When the (110) surface plane of cubic BN [F-43m, no. 216] (5.1 Å film) is calculated with RPBE, the electron affinity is 3.75 eV. Experimentally, BN (cubic, F-43m) has an electron affinity of -0.3 eV.
We ran vdW-DF-cx on the (010) surface plane of monoclinic AgGaSeTe [Cc, no. 9] (12.9 Å film) and found that its electron affinity is 4.04 eV.